DFT results

Calculations on the MoN/o-ZrO2/MoN stack in short circuit ((111)-oriented Pca2_1 film, N-terminated (0001) electrodes) (6 cation planes thick, NiAs-type MoN strained to fit the film, abrupt single-domain model, polarization counted from cubic fluorite, at the interface that the polarization points away from) with r2SCAN+rVV10 (remark: not checked against measurements; an electrode reconstructed; the film became distorted at an interface) yield an areal density of contacts from the film's O to the electrode's N of 4.4 per nm², a shortest length of contacts from the film's O to the electrode's N of 1.32 Å, a mean length of contacts from the film's O to the electrode's N of 1.34 Å, an areal density of contacts from the film's Zr to the electrode's N of 6.6 per nm², a shortest length of contacts from the film's Zr to the electrode's N of 2.44 Å and a mean length of contacts from the film's Zr to the electrode's N of 2.50 Å.